When Ta_i in cubic ordered In0.25Al0.75As in P-43m (ordered phase of the alloy) is calculated with r2SCAN (remark: the spin is unsure; a lower state may be missing), the number of unpaired electrons in the +2 charge state is 3, the number of unpaired electrons in the +1 charge state is 2, the number of unpaired electrons in the 0 charge state is 1, the number of unpaired electrons in the -1 charge state is 0.0, the μ_Ta in the PAW sphere at defect charge state q = +2 is 1.54 μ_B and the μ_Ta in the PAW sphere at defect charge state q = +1 is 1.03 μ_B. We ran r2SCAN+rVV10 on tetragonal (P42/nmc) HfO2:Mg with Mg at a cation-site fraction of 6.25% and compensating V_O at an O-site fraction of 3.12% (epitaxial constraint: polar phase (111), biaxial strain +2%, orientation of lowest energy for this phase, 1 SQS, Hf30Mg2O62) (remark: the tetragonal cell is distorted, and is tetragonal only on average) and found that its mean Mg charge state from Bader partitioning, positive for electron loss is 1.76 e. When a shorted capacitor of polar (Pca21) Hf0.5Zr0.5O2 (001) on Ti-ended TiN(111) and under Ta-ended TaN(111) (8 cation planes thick, ordered alloy, rock-salt TiN and rock-salt TaN strained to fit the film, abrupt single-domain model, polarization counted from cubic fluorite, polarized away from the top interface, at the interface that the polarization points away from) is calculated with r2SCAN+rVV10 (remark: not checked against measurements; an electrode reconstructed; the film became distorted at an interface), the number of contacts from film Zr to electrode Ta, normalized by interface area is 13.9 per nm², the closest Zr(film)···Ta(electrode) contact is 2.97 Å and the mean separation of film Zr and electrode Ta atoms in contact across the interface is 3.44 Å. We ran rev-vdW-DF2 on the band of the Hf-O stretch of OH bonded to Hf (mixed with the bend of OH bonded to Hf; the lower in wavenumber of 2 such; one mode per cell) at the reacting site before the step O-Hf(C5H5)(OH)2* + H2O → O-Hf(OH)3* + CpH (earlier: HfCp(NMe2)3 binds at O-H and loses NMe2 as HNMe2, then H2O replaces the grafted group's NMe2 with OH, releasing HNMe2 (twice)) on (101)-oriented alpha-cristobalite SiO2 with 4.9 Q3 Si-OH surface sites per nm² (1.6 nm² supercell) (remark: not checked against measurements; less sure, as it couples to atoms that were held) and found that its IR intensity per cell with the field normal to the surface is 1.0 km/mol. We ran rev-vdW-DF2 on an ordered monolayer of the thiol C7H8S (R-SH → RS* + H*, R = benzyl, H* on a surface anion) on bare (0001)-oriented α-Al2O3 substrate (3.41 molecules/nm², 2 per cell) and found that its average number of bonds formed with the substrate is 1.5 per molecule, its average adsorbate–substrate bond length d(S–Al) is 2.24 Å and its adsorbate–surface C–Al bond length is 2.36 Å. When B on Ga's site next to Fe on Ga's site in wurtzite GaN in P63mc (net spin 4 μB at charge +1 and 5 μB at charge 0) is calculated with r2SCAN (remark: may be a broken-symmetry spin state), the generalized coordinate change ΔQ, charge states +1/0 is 3.73 amu^½ Å and the largest shift in atomic position between the relaxed +1 and 0 charge states is 0.54 Å. We ran G0W0@ωB97X-D3(BJ)//ωB97X-D3(BJ) on gaseous tBuNH2 (name: tert-butylamine) (remark: not checked against measurements) and found that its electron binding energy of occupied level 13, numbered downward from the highest with degenerate levels taken together is 22.4 eV, its electron binding energy of occupied level 14, numbered downward from the highest with degenerate levels taken together is 24.5 eV and its electron binding energy of occupied level 15, numbered downward from the highest with degenerate levels taken together is 27.9 eV. We ran r2SCAN ΔSCF on HSE06 geometries on an O atom (bonded to 2 Si at 1.61 to 1.62 Å with an angle of 165°; 2.4 Å from the defect's centre; 3.0 Å into the amorphous SiO2 from the interface) at an O vacancy (charge 0; 0.9 Å into the amorphous SiO2 from the interface) in a stack of SiO2-on-silicon system with (110) substrate orientation (remark: atoms' shifts narrowly missed their lab check; one small model of the interface) and found that its change in the same atom's O 1s binding energy on introducing the defect is -0.27 eV. We ran rev-vdW-DF2 on a parallel bilayer of CdI2-type ZnBr2 on ZrS2 in AbC CaB stacking (sites labeled bottom to top, uppercase for anions and lowercase for cations, strained to the same lattice parameter) (remark: not checked against measurements) and found that its potential step ΔV (upper minus lower vacuum) is 133.4 mV. When the band of the antisymmetric C-H stretch of CH3 bonded to Si (6 modes per cell) at the reacting site after the step Si-H* + SiMe3(NMe2) → Si-SiMe3* + HNMe2 on Si(111), with one H on each top Si atom (1.2 nm² cell) is calculated with rev-vdW-DF2 (remark: not checked against measurements; the product may have lower forms), the IR intensity per cell with the field normal to the surface is 14 km/mol. When La on Si's site with added H near the interface of nitrided SiO2 on the polar faces of 4H-SiC (2.9 Å into the 4H-SiC from interface 1, the Si face, (0001), of 4H-SiC against nitrided SiO2) is calculated with HSE06 (remark: one site in one model; this method missed its lab check), the isotropic C-13 hyperfine coupling of the atom with the most spin at charge state +1 is 42.3 MHz. We ran rev-vdW-DF2 on the reaction Rh(EtCp)(cod)* → Rh(cyclo[CH2CH2CHCHCH2CHCHCH])(EtCp)* + H* on Rh(111) precovered with 10.2 H per nm² (1.57 nm² cell, cod: 1,5-cyclooctadiene) (remark: this method missed its lab check on clean surfaces' barriers; any barrier to entering the layer is left out) and found that its E_TS relative to the gas-phase reactant is -0.83 eV. We ran RPBE on r2SCAN+rVV10 geometries on a shorted FeCAP made of (001)-oriented Pca21 Hf0.5Zr0.5O2 and (111)-oriented, titanium-terminated TiN electrodes (8-cation-plane film, ordered alloy, TiN (rock salt) strained in-plane to the film, abrupt interfaces, single domain, P referenced to cubic fluorite, Ta replacing the metal in the electrode's interfacial plane at the top interface, P pointing away from the top interface) (remark: not checked against measurements; the film became distorted at an interface) and found that its normal component of the electric field within the film (negative if directed against the polarisation) is -3.0 MV/cm. When an O vacancy holding one H in amorphous In-Ti oxide (In:Ti = 5:1) (charge +1, with H bonded to In at 1.77 Å, In at 1.98 Å, and 2.50 Å from the nearest O) is calculated with r2SCAN (remark: a learned potential made the glass; this method's wavenumbers just missed their lab check), the wavenumber of the stiffest harmonic H mode is 1752 cm^-1 and the Bader charge on H is -0.41 e. When an O atom (bonded to Mo, and to Ga of the surface) of intact adsorbed MoO2Cl2 on bare (110) face of In0.5Ga0.5As (areal coverage of 0.69 per square nanometer) is calculated with PBEsol ΔSCF on r2SCAN+rVV10 geometries (remark: not checked against measurements; the alloy is an ordered stand-in; less sure, as electrons probably drifted into a level that the hole pulls down), the O 1s XPS chemical shift referenced to the O atom bonded to Mo in the free MoO2Cl2 molecule is -2.53 eV. When the reaction SiH3CH3* → CH3* + SiH3* on Co/Si-terminated CoSi(100) precovered with 1.9 (Cp) per nm² (1.56 nm² cell) is calculated with harmonic transition-state theory on rev-vdW-DF2 (remark: this method missed its lab check on clean surfaces' barriers; it may split as it lands), the log10 of the forward rate constant in s⁻¹ at 200 °C is 1.0, the log10 of the forward rate constant in s⁻¹ at 300 °C is 3.0 and the log10 of the forward rate constant in s⁻¹ at 400 °C is 4.3. When Co_B in zinc-blende boron nitride (neutral defect with 2 unpaired electrons) is calculated with r2SCAN + T-matrix (remark: not checked against measurements; leaves out scattering by the defect's spin or reorientation; rough, as its electronic state depends on the k-points; the force constants are rough), the lowest resonant phonon-scattering frequency, sharp or broad, from the scattering phase shifts is 5.6 THz. When a Hf atom (in C8H26HfN4; bonded to 4 N, and to 2 O of the surface) of reacted Hf(NMe2)4 (turned into C8H26HfN4 (with H2 from the slab, on O)) on OH-terminated amorphous Ta2O5 (4.7 OH nm⁻²) (areal coverage of 0.79 per square nanometer) is calculated with HSE06 ΔSCF on r2SCAN+rVV10 geometries (remark: not checked against measurements; one small patch, and a learned potential made the glass; the surface is metastable, as it has a lower form; other products may be lower; less sure for a transition metal in a compound), the BE(Hf 4f7/2) − BE(Hf 4f7/2, Hf bonded to 4 N in gaseous Hf(NMe2)4) is 0.85 eV. When Ir(MeCp)(cod) adsorbed on Ir(211) precovered with 7.7 NH per nm² (1.82 nm² cell, cod: 1,5-cyclooctadiene) is calculated with rev-vdW-DF2 (remark: this method missed its lab check on clean surfaces; an adsorbate's ring lies on the surface, and has nearly left its metal; it binds differently on the clean surface), the shift in adsorption energy vs. the clean surface (positive if weaker) is 3.36 eV. When Ti on Hf's site next to Zr on Hf's site in monoclinic HfO2 in P21/c (charge +1, spin 1/2, about C1 symmetry) is calculated with HSE06, the total spin-up minus spin-down population of the Hf atoms is -0.02 electrons, the total spin-up minus spin-down population of the O atoms is 1.06 electrons, the total spin-up minus spin-down population of the Ti atoms is -0.04 electrons and the total spin-up minus spin-down population of the Zr atoms is -0.01 electrons. When the (Ga_As + H_i) complex in gallium(III) arsenide (charge 0, spin 1/2, about Cs symmetry, nucleus: As with 4 Ga at 2.43 to 2.46 Å, 3.87 Å from the atom with the most spin) is calculated with r2SCAN on HSE06 geometries (remark: the isotropic part lacks core polarization; in a test radical the isotropic part was over 25% off the all-electron value), the Fermi contact hyperfine constant of ⁷⁵As is 47.8 MHz and the ⁷⁵As anisotropic HFCC (A∥ − A_iso)/2 is 23.2 MHz. When Be_Si in tetragonal hafnium orthosilicate in I41/amd is calculated with r2SCAN with HSE06 band edges + a polaron self-interaction correction (remark: such peaks were too low in GaN), the PL peak position for radiative electron capture by the -1 charge state is 3.87 eV. We ran optB88-vdW//rev-vdW-DF2 on the surface reaction AlI3(ads) → AlI2(ads) + I(ads) on Al/Sc-terminated Al3Sc(111) initially covered with 8.6 Cl adatoms per nm² (1.16 nm² surface supercell) (remark: the same calculation in rev-vdW-DF2 missed its lab check on clean surfaces' barriers; the saddle has no imaginary mode on a rigid slab; it binds differently on the clean surface) and found that its ΔΔE_TS (covered − clean, each vs. gas phase) is 2.50 eV. We ran RPBE on diffusion of the interstitial C along the coincidence interface of IrAl(110) with Ta-terminated WC-type TaN(0001) (9:16 surface unit cells, twist angle 5.9°, in-plane strain in TaN of -0.4% and -4.2%) (remark: the same calculation in r2SCAN missed its lab check; an idealized interface) and found that its migration barrier E_m, [001] direction is 2.28 eV, its migration barrier E_m, [1-10] direction is 2.28 eV, its minimum migration barrier over directions, relative to the bulk value is 2.13 eV and its migration barrier in the easiest direction minus the bulk's, plus the segregation energy is -1.65 eV. When the etch step *PH + HF(g) → F (on 1 Ga) + *PH-H (HF splitting its H-F bond; once the site has reacted with 1 HF) on GaP (110) surface, no adsorbates (surface unit cell of 1.25 nm²) is calculated with transition-state theory on r2SCAN+rVV10 (remark: not checked against measurements; a higher saddle may lie on the way), the base-10 logarithm of the forward rate per unoccupied site in s⁻¹, from the gas at 1 Torr, 600 °C is 1.8, the base-10 logarithm of the forward rate constant in s⁻¹ at 25 °C, with the adsorbed state as the initial state is -8.3, the base-10 logarithm of the forward rate constant in s⁻¹ at 250 °C, with the adsorbed state as the initial state is 0.9 and the base-10 logarithm of the forward rate constant in s⁻¹ at 600 °C, with the adsorbed state as the initial state is 5.9. We ran r2SCAN on wurtzite-structure AlN with 8.33% of its cation sites occupied by Y ((0001) thin film, in-plane biaxial strain +2%, one Al44Y4N48 quasirandom supercell, homogeneous ferroelectric switching along the path through the planar h-BN-like configuration) (remark: not checked against measurements) and found that its ferroelectric switching barrier is 277.2 meV per formula unit and its reaction energy of polarization switching, E_final − E_initial, without dopant rearrangement is 0.5 meV per formula unit. We ran r2SCAN ΔSCF on HSE06 geometries on a Si atom (bonded to 4 N at 1.69 to 2.03 Å; 2.9 Å from the defect's centre; 5.2 Å into the amorphous Si3N4 from the other interface) at an N vacancy (charge +1; 5.8 Å into the amorphous Si3N4 from the interface) in a stack of SiO2 with an underlying Si3N4 layer (remark: atoms' shifts narrowly missed their lab check; one small model of the interface; atoms move off their sites; a lower structure may be missing; the frozen core made Si's shifts 12% too large in test molecules) and found that its Si 2p core-electron binding energy shift (ΔCEBE), zeroed at the interior average of the amorphous Si3N4 film without the defect is 1.13 eV. When the band of the bend of OH bonded to Ga (the higher in wavenumber of 2 such; one mode per cell) at the reacting site before the step O-H* + SiMe3(NMe2) → O-SiMe3* + HNMe2 on a-InGaZnO4 (6.9 OH/nm²) (1.2 nm² supercell) is calculated with rev-vdW-DF2 (remark: not checked against measurements; one small patch, and a learned potential made the glass), the IR intensity per cell with the field normal to the surface is 13 km/mol. We ran G0W0@ωB97X-D3(BJ)//ωB97X-D3(BJ) on gaseous Mn(SiH3)(CO)5 (name: pentacarbonyl(silyl)manganese) (remark: not checked against measurements) and found that its electron binding energy of occupied level 7, numbered downward from the highest with degenerate levels taken together is 15.2 eV, its electron binding energy of occupied level 8, numbered downward from the highest with degenerate levels taken together is 16.0 eV, its electron binding energy of occupied level 9, numbered downward from the highest with degenerate levels taken together is 16.1 eV, its electron binding energy of occupied level 10, numbered downward from the highest with degenerate levels taken together is 16.5 eV, its electron binding energy of occupied level 11, numbered downward from the highest with degenerate levels taken together is 17.1 eV and its electron binding energy of occupied level 12, numbered downward from the highest with degenerate levels taken together is 17.9 eV. We ran PW6B95-D3(BJ)//ωB97X-D3(BJ) on the gas-phase oxidative addition Rh(hfac)(CO)2 + H2O → RhH(hfac)(OH)(CO)2, hfac = 1,1,1,5,5,5-hexafluoropentane-2,4-dionate (hfac: hexafluoroacetylacetonate) (remark: the same calculation in ωB97M-V missed its lab check on transition metals' reaction enthalpies) and found that its Δ_rH(298 K) is 120.3 kJ mol⁻¹. When the aqueous conversion of [MoO(C2H6O7P2)(OH)(H2O)2] (distorted octahedral, doublet, ligand bound by 2 phosphoryl O, protonated at alcohol O and phosphoryl O ×2) to [MoO(C2H6O7P2)(OH)(H2O)] (trigonal bipyramidal, doublet, ligand bound by 2 phosphoryl O, protonated at alcohol O and phosphoryl O ×2) (balanced by liquid water; ligand, in any protonation state: 1-hydroxyethane-1,1-diphosphonate) is calculated with PBE0-D3(BJ)/SMD//B3LYP-D4 with no outer waters (remark: not checked against measurements), the standard Gibbs free energy change at 25 °C is -16.6 kJ mol⁻¹. We ran r2SCAN on I-doped ZnSe (F-43m, 6.25% of Se sites substituted, 1.4×10²¹ cm⁻³) (neutral dopants in a periodic supercell, undoped r2SCAN lattice parameters, without SOC) (remark: not checked against measurements) and found that its ratio of free-electron concentration to dopant concentration is 1.